Computed values

Q: What does r²SCAN give for Al3Cu2Sr2 (C2/m, #12)?
A: The reflectance dip wavelength is 390 nm and the reflectivity at the bottom of the spectral dip is 49 %.

Task: estimate the r²SCAN+U result for Fe2Mo2O7(SeO3)2·H2O (C2/c, #15).
Answer: rigidity modulus 28.5 GPa, modulus of elasticity 71.7 GPa, transverse contraction ratio 0.26, volumetric mass density 4.19 g cm⁻³, bulk modulus 44.4 GPa and Ranganathan–Ostoja-Starzewski anisotropy index 1.6
In experiments on Fe2Mo2O7(SeO3)2·H2O (C2/c), the density is 4.223 g/cm³ (calculated from cell, X-ray diffraction).

Q: What does r²SCAN+U give for AlMoO(PO4)2 (P4/ncc)?
A: The maximum integrated spin magnetization within an atomic sphere is 0.43 μ_B and the energy change from the most favourable altermagnetic order to the most favourable competing order is 0.0 meV per magnetic atom.

Task: estimate the r²SCAN result for Fe3S (I-4).
Answer: N_3d(E_F) of Fe in states/(eV·Fe atom) 0.38 and N_3p(E_F) of S in states/(eV·S atom) 0.075